First-principles data

At the MACE-MPA-0 (machine-learned potential) level, MgIn2SiO6 [P-6m2] shows a lowest optical phonon at the zone centre (negative if imaginary) of 75.61 cm⁻¹.